Simulation summary

free-standing (010) slab of polar orthorhombic (Pca21) HfO2 with 6 cation layers, polar axis c, with 2 H2O taken up on each face per 26 Å² cell | HSE06 on r2SCAN+rVV10 geometries (remark: this method missed its lab check; sensitive to the arrangement of H; the k-mesh can miss a band edge) | ionization energy (IE) from the bulk VBM to the mean vacuum level of the two faces 8.05 eV
substrate-free ZrO2 film 8 cation layers thick, cut parallel to the (011) plane of the monoclinic P21/c crystal, with 3 × (O replaced by NH) on each face per 38 Å² cell | one-shot HSE06 on r2SCAN+rVV10 orbitals and geometries (remark: this method missed its lab check; sensitive to the arrangement of H; the k-mesh can miss a band edge) | ionization energy (IE) from the bulk VBM to the mean vacuum level of the two faces 6.39 eV
free-standing (101) slab of polar orthorhombic (Pca21) Hf0.5Zr0.5O2 with 8 cation layers, polar axis c, Hf and Zr in alternate planes, with 2 H2O taken up on each face per 37 Å² cell | r2SCAN+rVV10 (remark: not checked against measurements; it may have no barrier to the lower form; sensitive to the arrangement of H; only metastable; the k-mesh can miss a band edge) | IP of the P+ surface 4.17 eV | IE of the P⁻ face 7.16 eV | E_vac − E_CBM at the positive polar face 1.06 eV | electron affinity (negative polarization face) 4.04 eV | calculated bandgap (counting any surface states) 3.11 eV